{"formula": "C4H12Br4FeP", "sg": "F-43m", "case": "at 1.5 GPa", "xc": "r²SCAN", "largest atomic spin magnetic moment [Bohr magnetons]": 3.819}
{"formula": "VNaCs2ClF5", "sg": "#107", "xc": "optB88-vdW", "largest atomic spin magnetic moment [Bohr magnetons]": 1.814}
{"formula": "MnGeCl4", "sg": "C2/m", "xc": "r2SCANh", "largest atomic spin magnetic moment [Bohr magnetons]": 4.604}
{"formula": "SnNiCu2O4", "sg": "#10", "case": "AFM ↑↑↓↓", "xc": "r²SCAN", "largest atomic spin magnetic moment [Bohr magnetons]": 1.633, "energy relative to the FM-initialized state [meV per Ni atom]": -2.789}
{"formula": "VNbI6", "sg": "#162", "case": "+1.5% uniaxial strain parallel to [11-20]", "xc": "mBEEF", "largest atomic spin magnetic moment [Bohr magnetons]": 2.524}
{"formula": "Ca2OsBiO6", "sg": "R-3", "case": "-2% biaxial strain in the (0001) plane", "xc": "HSE06", "largest atomic spin magnetic moment [Bohr magnetons]": 2.246, "median energy of optical transitions [eV]": 6.857, "energy relative to the unstrained structure [meV atom⁻¹]": 10.81, "⟨σ_∥⟩ (tension positive) [GPa]": -6.106}
{"formula": "Ru2Ir9Co", "sg": "P4/mmm", "case": "+1% biaxial strain in the (100) plane", "xc": "optPBE-vdW", "remark": "doubtful", "largest atomic spin magnetic moment [Bohr magnetons]": 0.631}
{"formula": "NpBr3 (neptunium tribromide)", "sg": "#176", "xc": "HSE06", "largest atomic spin magnetic moment [Bohr magnetons]": 3.845}
{"formula": "Gd3SbO3", "sg": "#12", "xc": "r²SCAN", "remark": "not the ground state", "largest atomic spin magnetic moment [Bohr magnetons]": 6.918}
{"formula": "IrPt12Ga3", "sg": "P4/mmm", "xc": "BEEF-vdW", "remark": "doubtful: a missing or small moment may come from starting with too little spin, or none", "largest atomic spin magnetic moment [Bohr magnetons]": 0.000}
{"formula": "OsBaF6", "sg": "#166", "case": "external pressure of 10 GPa", "xc": "B3LYP", "largest atomic spin magnetic moment [Bohr magnetons]": 1.018}
{"formula": "FeCuF4", "sg": "#60", "xc": "r²SCAN", "largest atomic spin magnetic moment [Bohr magnetons]": 3.860}